1. SnO2 (P42/mnm) at a substitutional Pb doping level of 5.7×10²⁰/cm³ (2.08% of Sn positions), periodic array of neutral dopants, at the undoped r2SCAN lattice, no spin-orbit coupling: r²SCAN (remark: not checked against measurements) root-mean-square matrix element for electron scattering by dopants, multiplied by the cell volume, at wavevector transfer 0.57 Å⁻¹ and 1.07 eV from the band edge 170 eV Å³
2. reaction Al(CH3CH(CH2)CH3)(Me-amd)* → Al(CH3CH(CH2)CH3)* + Me-amd* on Al/Cu-terminated η2-CuAl(001) (axes b < c < a), Me-amd: N,N'-dimethylacetamidinate: RPBE//rev-vdW-DF2 (remark: this method puts whole depositions too far uphill) reaction energy with each species adsorbed separately -0.12 eV
3. amorphous phase of In-Ga-Zn-O with 3:2:1 cation stoichiometry, Ga atom (bonded to 4 O; 3.40 Å from the defect) at an O vacancy holding two H (charge +2; as one H on metal and a hydroxyl; the missing O was bonded to 2 In and 1 Ga; nearest metals In at 2.0 Å, In at 2.1 Å, Ga at 2.8 Å, Ga at 3.0 Å and Ga at 3.4 Å): LAK on r2SCAN geometries (remark: such values missed their lab check; a learned potential made the glass) nuclear quadrupole coupling constant C_Q of ⁷¹Ga 20.0 MHz
4. interstitial O near the interface of amorphous HfO2 on amorphous In2O3, 2.4 Å into the amorphous HfO2 from interface 1, bonded to 1 Hf + 2 O at charge +2, bonded to 2 Hf + 2 In at charge -2: HSE (remark: one site in one model; one charge is only metastable; the defect moves or rebonds away from this site; this method missed its lab check; includes rebonding) unrelaxed trap level (-1 → 0, initial-state geometry) above the valence band top of amorphous In2O3 -0.01 eV, relaxation energy after the vertical transition from charge -1 to 0 2.06 eV, configuration-coordinate difference ΔQ between the 0 and -1 charge states 15.6 amu^½ Å